Computed values

β-Si3N4(0001) with 6.0 NH2/nm² and 6.0 NH/nm², band of the antisymmetric N-H stretch of NH2 bonded to Hf (one mode per cell) at the reacting site before the step N-Hf(NH2)(NMe2)2* + NH3 → N-Hf(NH2)2(NMe2)* + HNMe2 (earlier: Hf(NMe2)4 binds at N-H and loses NMe2 as HNMe2, then NH3 replaces the grafted group's NMe2 with NH2, releasing HNMe2), slab model with a cell area of 1.5 nm² | r2SCAN+rVV10 (remark: such values missed their lab check in r2SCAN+rVV10) | ω_harm 3556 cm-1 | band position with Morse anharmonic correction 3395 cm-1 | harmonic wavenumber ν̃ of the deuterated analogue (D instead of H) 2618 cm-1
β-Ga2O3 (No. 12), Be_Ga–Si_Ga, charge 0, at a 4-fold site of Ga, C1 symmetry, local vibrational mode: the 3rd highest of 4 | DFT (r2SCAN) (remark: its lab check passed, but had no case like this; may lie within the host's longitudinal optical band) | harmonic vibrational wavenumber 829 cm-1 | harmonic frequency with the defect's ²⁸Si replaced by ³⁰Si 821 cm-1 | harmonic frequency ω with an O atom 1.67 Å away from the defect's Si labeled as ¹⁸O instead of ¹⁶O 825 cm-1
TiN(111) terminated by a full monolayer of NH on the next-layer N sites, band of the Mo-Cl stretch of Cl bonded to Mo (mixed with the antisymmetric Ti-N stretch of N bonded to Mo and three Ti; one mode per cell) at the reacting site after the step N-H* + MoO2Cl2 → N-MoO2Cl* + HCl, slab model with a cell area of 0.9 nm² | DFT (PBEsol) (remark: such values missed their lab check in r2SCAN+rVV10; an idealized termination; the product may have lower forms) | ω_harm 377 cm-1
hydroxylated m-ZrO2(001) surface at a bridging OH coverage of 7.5 nm⁻², band of the bend of OH bonded to two Zr (the 3rd highest in wavenumber of 3 such; 3 modes per cell) at the reacting site before the step O-H* + MoO2Cl2 → O-MoO2Cl* + HCl, slab model with a cell area of 1.1 nm² | r2SCAN+rVV10 (remark: such values missed their lab check in r2SCAN+rVV10; less sure, as it couples to atoms that were held) | intensity-weighted band center in the harmonic approximation 581 cm-1
α-cristobalite SiO2(101) with 4.9 single silanols per nm², band of the Si-O stretch of OH bonded to Si (mixed with the motion of the slab's own bonds; bend of OH bonded to Si; the 2nd highest in wavenumber of 3 such; 2 modes per cell) at the reacting site after the step O-H* + Si(nPr)(OMe)3 → O-Si(OMe)3* + C3H8, 1.6 nm² cell | rev-vdW-DF2 (remark: such values missed their lab check in r2SCAN+rVV10; the product may have lower forms) | intensity-weighted band center in the harmonic approximation 936 cm-1
polar orthorhombic HfO2 (No. 29), C_O–Si_Hf, charge +1, at a 4-fold site of O, C1 symmetry, local vibrational mode: the 2nd highest of 4, mainly a stretch of O-Si | HSE06 at r2SCAN's lattice (remark: its lab check passed, but had no case like this) | harmonic vibrational wavenumber 891 cm-1
wurtzite ZnO, N_O–Zn_i, charge +1, C1 symmetry, local vibrational mode: the 3rd highest of 3 found about its light atoms, mostly of atoms other than the defect's N, in a phonon gap | DFT (r2SCAN) (remark: its lab check passed, but had no case like this) | harmonic vibrational wavenumber 285 cm-1
amorphous InGaZnO4 with 6.9 OH per nm², band of the antisymmetric W-F stretch of F bonded to W (one mode per cell) at the reacting site after the step O-H* + WF6 → O-WF5* + HF, 1.2 nm² cell | r2SCAN+rVV10 (remark: such values missed their lab check in r2SCAN+rVV10; one small patch, and a learned potential made the glass; the product may have lower forms) | ω_harm 594 cm-1 | harmonic wavenumber ν̃ of the deuterated analogue (D instead of H) 588 cm-1
quartz-type GeO2, Si_Ge–Y_Ge, charge -1, C1 symmetry, local vibrational mode: the 6th highest of 7, in a phonon gap | DFT (r2SCAN) (remark: its lab check passed, but had no case like this; the structure may be metastable in r2SCAN) | harmonic vibrational wavenumber 385 cm-1 | harmonic frequency with the defect's ²⁸Si replaced by ³⁰Si 382 cm-1
hydroxylated α-Al2O3(0001) surface with 15.3 bridging OH groups per nm², band of the C-H stretch of CH bonded to two C and Ru (4 modes per cell) at the reacting site after the step O-H* + Ru(EtCp)2 → O-Ru(EtCp)* + EtCpH, slab model with a cell area of 1.4 nm² | r2SCAN+rVV10 (remark: such values missed their lab check in r2SCAN+rVV10; the product may have lower forms) | intensity-weighted band center in the harmonic approximation 3185 cm-1 | band position with Morse anharmonic correction 3055 cm-1 | harmonic wavenumber ν̃ of the deuterated analogue (D instead of H) 2360 cm-1
H-terminated Si(100)-(2×1) (one H per dimer atom), band of the symmetric B-H stretch of BH2 bonded to B (one mode per cell) at the reacting site after the step Si-H* + B2H6 → Si-B2H5* + H2, slab model with a cell area of 1.2 nm² | DFT (PBEsol) (remark: the product may have lower forms) | ω_harm 2511 cm-1
wurtzite GaN (P63mc), As on N's site next to Be on Ga's site, charge 0, Cs symmetry, local vibrational mode: the highest of 2, in a phonon gap | HSE06 at r2SCAN's lattice (remark: its lab check passed, but had no case like this) | harmonic vibrational wavenumber 425 cm-1
(10-10) surface of AlN with one NH2 group bonded to each outermost aluminum and one hydrogen atom to each outermost nitrogen, band of the symmetric N-H stretch of NH2 bonded to Hf (2 modes per cell) at the reacting site before the step N-H* + N-Hf(NH2)3* → (N)2Hf(NH2)2* + NH3 (earlier: HfCl4 binds at N-H and loses Cl as HCl, then NH3 replaces the grafted group's Cl with NH2, releasing HCl (three times)), slab model with a cell area of 0.9 nm² | r2SCAN+rVV10 | intensity-weighted band center in the harmonic approximation 3487 cm-1 | band position with Morse anharmonic correction 3330 cm-1 | harmonic wavenumber ν̃ of the deuterated analogue (D instead of H) 2523 cm-1
C-type Y2O3, Si_Y–V_O, charge +1, C1 symmetry, local vibrational mode: the 2nd highest of 3 | DFT (r2SCAN) (remark: its lab check passed, but had no case like this) | harmonic vibrational wavenumber 680 cm-1 | harmonic frequency with the defect's ²⁸Si replaced by ³⁰Si 675 cm-1
HfZrO4 (Pc), Al on Zr's site next to N on O's site, polar orthorhombic phase, Hf and Zr in alternate (001) planes, charge +3, at a 3-fold site of O, C1 symmetry, local vibrational mode: the 2nd highest of 2, an asymmetric O-N-O stretch | DFT (r2SCAN) (remark: its lab check passed, but had no case like this) | harmonic vibrational wavenumber 932 cm-1 | harmonic LVM frequency (defect nitrogen as ¹⁵N instead of ¹⁴N) 914 cm-1
zinc-blende GaSb (No. 216), Be_Ga–V_Sb, charge +2, C3v symmetry, local vibrational mode: the highest of 2, 2-fold degenerate | DFT (r2SCAN) | harmonic vibrational wavenumber 518 cm-1 | harmonic frequency calculated in the 64-atom host supercell with one k-point 520 cm-1